Computed values

formula, space group, case, functional, result
BaIrP (barium iridium phosphide), P213, (210) surface plane, r2SCAN+rVV10, surface energy γ 1.2 J m⁻²
Cr1 F1 K1 Mn1 O4, Pna21, -, DFT (r2SCAN), crystallographic density Dx 3.06 g cm⁻³; energy relative to the most stable decomposition products 88 meV atom⁻¹; E_coh 4.73 eV/atom
YZr5N4 (yttrium zirconium nitride), C2/m, -, DFT (r2SCAN), phonon-limited electrical resistivity at room temperature in the lowest-resistivity direction 29.33 μΩ cm
N1 Nb1 O1, Pca21, -, a fit to the RPA's screening (on r2SCAN's bands), reciprocal screening length 1.51 Å⁻¹
α-AgGaO2 (01-12) surface, -, -, r2SCAN+rVV10, surface energy γ 1.0 J m⁻²
Be1 Mg1 O4 Si1, R3, -, "r2SCAN, quasi-harmonic to first order", r²SCAN orientation-averaged coefficient of linear thermal expansion at room temperature 2.3 10⁻⁶/K; r2SCAN average linear TEC in the range 300–1000 K 4.4 10⁻⁶/K; thermodynamic Gruneisen parameter γth at room temperature from the r2SCAN meta-GGA 0.42; isochoric temperature derivative of pressure at room temperature from r2SCAN 1.00 MPa/K
ZrTi2O, Cmmm, -, r2SCAN+rVV10, crystallographic density Dx 5.74 g cm⁻³; energy relative to the most stable decomposition products -30 meV atom⁻¹; E_coh 6.26 eV/atom; N(EF) 0.56 per eV per atom
ThAsH, P63/mmc, temperature: 300, DFT (r2SCAN), "maximum directional lattice thermal conductivity at room temperature from the Boltzmann transport equation with r2SCAN 22.33 W m-1 K-1; directionally averaged lattice thermal conductivity κl at room temperature for a monoisotopic composition (Peierls–Boltzmann equation, r2SCAN) 20.99 W m-1 K-1; proportion of heat-carrying phonon scattering due to four-phonon interactions in an r2SCAN BTE calculation at room temperature 8.6 %; Λ50 at room temperature (phonon BTE, r2SCAN) 70.1 nm; r2SCAN phonon thermal conductivity in the a direction at room temperature from Boltzmann transport theory 22.33 W m-1 K-1; lattice contribution to the thermal conductivity along b at room temperature (Boltzmann transport, r2SCAN meta-GGA) 22.33 W m-1 K-1"
SrPd2Ge, R-3m, -, anisotropic Eliashberg theory in PBEsol, Tc obtained by solving the anisotropic Eliashberg equations 0.9 K
Ag1 Ge1 Te3 Tl1, Cc, -, hybrid DFT (HSE06), theoretical minimum direct energy gap 1.13 eV; theoretical SOC-corrected band gap 0.85 eV
CsTl3Sn4S6 (cesium thallium tin sulfide), R3, (11-20) surface plane, r2SCAN+rVV10, surface energy γ 0.2 J m⁻²
Ag3CdIn4 intermetallic, R-3m, -, r2SCAN+rVV10, current spin polarization P (majority minus minority) 0.00 %; square root of the Fermi-surface average of v_F² 13.45 10⁵ m/s; minimum directional plasma frequency 6.94 eV; ρ0λ 9.4 10⁻¹⁶ Ω m²; ρ × λ (best axis) 8.2 10⁻¹⁶ Ω m²; ρλ along the worst axis 13.5 10⁻¹⁶ Ω m²
La6IrO12 (lanthanum iridium oxide), R-3, -, DFT (r2SCAN), largest local moment 1.22 μB; saturation magnetic polarisation Js 0.00 T; E(lowest non-FM order) − E(FM) -1 meV per magnetic atom
Ga4 Ge1 Hf1 Ta1 Zn1, P2, -, DFT (r2SCAN), E_f -0.2 eV/atom
Hg9Al2Ge4F24, P-1, -, r2SCAN+D4, theoretical electronic band gap 0.0 eV
As4 Be1 Ga1 In1 Sn1, I-4, -, "Kwant, on bands from HSE06 with spin-orbit coupling", forward peak current density of the tunnel junction 3.6 log₁₀ of A/cm²; zero-bias tunneling resistance -5.1 log₁₀ of Ω cm²; J_tunnel at 0.3 V reverse bias 5.1 log₁₀ of A/cm²
LiRaN, P213, -, r2SCAN+rVV10, theoretical minimum direct energy gap 1.66 eV
Rb3Lu5Ta2O14 (rubidium lutetium tantalum oxide), Cmcm, -, r2SCANh, atomic volume 18 Å^3/atom
PdGaO2 (palladium gallium oxide), R-3m, -, "r2SCAN, for the best-conducting or the mean polarisation", "interband onset energy (interband ε₂ = 1, best-conducting or average polarisation) 0.61 eV; lowest plasmon energy (best-conducting or mean polarization) 3.03 eV"
ScAl(BO3)2, R-3, -, DFT (r2SCAN), "r2SCAN phonon thermal conductivity in the a direction at room temperature from Boltzmann transport theory 22.80 W m-1 K-1; lattice contribution to the thermal conductivity along b at room temperature (Boltzmann transport, r2SCAN meta-GGA) 22.80 W m-1 K-1; c-axis lattice thermal conductivity at room temperature from the Boltzmann transport equation with r2SCAN 19.77 W m-1 K-1; Λ50 at room temperature (phonon BTE, r2SCAN) 44.8 nm; directionally averaged lattice thermal conductivity κl at room temperature for a monoisotopic composition (Peierls–Boltzmann equation, r2SCAN) 21.98 W m-1 K-1; proportion of heat-carrying phonon scattering due to four-phonon interactions in an r2SCAN BTE calculation at room temperature 3.1 %"
Lu2W3O12 (lutetium tungsten oxide), Ia-3d, -, r2SCANh, E_f -2.8 eV/atom
N2 S1 Y3, P-3m1, -, DFT (r2SCAN), width of the transparency window above the lowest plasmon 0.00 eV; energy width of the hyperbolic regime 0.18 eV; C*ab 14; CIELAB L* 38; a* (redness/greenness) 1; yellowness (b*) -14
Os7RhSi8, R3, -, "r2SCAN, Reuss's bound at 300 K", bulk modulus in the Reuss approximation at room temperature from the r2SCAN meta-GGA 202.4 GPa
Ag2 Ge1 Se2 Te1, Cmc21, "temperature: 600, bands: hse06, carriers: holes, doping: 19", phonons at Γ and the response to a field (r2SCAN), low-frequency dielectric constant used as input to AMSET 13.1; effective polar optical phonon energy 17 meV